Simulation summary

r2SCAN meta-GGA predicts that a neutral Sc interstitial in ScPd5S in P4/mmm (28-atom cell) has an electronic density of states near the Fermi level (within about 0.4 eV) of 0.362 states/eV per atom. HSE06 hybrid DFT predicts that Y2Rh2Zn in Immm has an electronic density of states near the Fermi level (within about 0.4 eV) of 0.396 states/eV per atom, a G<sub>Hill</sub> of 35.30 GPa, a Hill-averaged Young's modulus of 95.65 GPa and a VRH Poisson's ratio of 0.355. r2SCAN+rVV10 predicts that a (100)-oriented Co2 Ge2 Y1 surface in I4/mmm, No. 139 (5.8 Å film) has a work function Φ of 4.2 eV. sX-LDA gives a (100)-oriented Br5 In1 Na4 surface in I4/m, No. 87 (19.2 Å film) an electron affinity χ of 2.1 eV. HSE06 hybrid DFT predicts that the neutral P vacancy (site 1 of 6) in Al5 As2 Ga3 P6 in Pm, No. 6 (32-atom cell) (remark: doubtful: a hybrid seldom loses a moment, so this one has probably kept a false state from its start) has a calculated largest E<sub>g</sub> near the Fermi energy of 1.365 eV, a calculated E<sub>LUMO</sub> − E<sub>HOMO</sub> of 0.000 eV, a net magnetic moment of the simulation cell (spin only) of 0.000 μB and a largest local spin magnetic moment μ<sub>spin</sub> of 0.000 μB. WC gives Co substituting for Fe in BaFeO3 in Pm-3m (25% Co) an electronic density of states near the Fermi level (within about 0.4 eV) of 0.311 states/eV per atom, a DOS spin polarization near E<sub>F</sub> of -33.95 %, a net magnetic moment of the simulation cell (spin only) of 13.04 μB and a largest local spin magnetic moment μ<sub>spin</sub> of 2.583 μB. DFT (PBEsol) predicts that a Cs-for-Ba substitution in Ba1 La1 Mg1 O6 Ru1 in I-4, No. 82 (1 in 4) (remark: not the ground state) has a net magnetic moment of the simulation cell (spin only) of 11 μB and a largest local spin magnetic moment μ<sub>spin</sub> of 1.434 μB. DFT (PBEsol) predicts that C2 Ca1 N2 S2 in C2/c, No. 15 has a bulk elastic modulus of 32 GPa. HSE06 hybrid DFT predicts that the neutral In vacancy in Au1 In1 Sn1 in P6<sub>3</sub>mc, No. 186 (24-atom cell) has an electronic density of states near the Fermi level (within about 0.4 eV) of 0.359 states/eV per atom. DFT (PBEsol) gives a neutral Se vacancy (3-fold site) in ScZr4Se8 in R-3m (26-atom cell) an electronic density of states near the Fermi level (within about 0.4 eV) of 0.522 states/eV per atom. r2SCAN meta-GGA predicts that a Si-for-As substitution in As1 N2 U2 in P-3m1, No. 164 (16.7% Si) has an electronic density of states near the Fermi level (within about 0.4 eV) of 0.800 states/eV per atom, a DOS spin polarization near E<sub>F</sub> of 91.18 %, a net magnetic moment of the simulation cell (spin only) of 17 μB and a largest local spin magnetic moment μ<sub>spin</sub> of 1.549 μB. DFT-LDA gives a thin (110)-oriented layer of Al2 Ru3 W1 (about 8 Å thick ({110} on the underlying cubic axes), with Ga for the outermost Al) an electronic density of states near the Fermi level (within about 0.2 eV) of 0.703 states/eV per atom. r2SCAN meta-GGA predicts that a (001)-oriented Cr1 O4 U1 surface in P2<sub>1</sub>/c, No. 14 (5.3 Å film) (remark: doubtful) has an electron affinity χ of 3.4 eV. HSE06@PBE gives a Nb-for-Ta substitution (site 1 of 2) in La1 O8 Ta2 Y1 in C2, No. 5 (1 in 4) a calculated largest E<sub>g</sub> near the Fermi energy of 5.802 eV and a calculated E<sub>LUMO</sub> − E<sub>HOMO</sub> of 5.802 eV. MS0 gives a (11-20)-oriented Al2 Ru3 Ti1 surface in P-3m1, No. 164 (8.5 Å film) an electronic density of states near the Fermi level (within about 0.2 eV) of 0.624 states/eV per atom. HSE06 hybrid DFT predicts that a (10-10) film of LaPtPdIn (about 8 Å thick) has an electronic density of states near the Fermi level (within about 0.2 eV) of 0.499 states/eV per atom.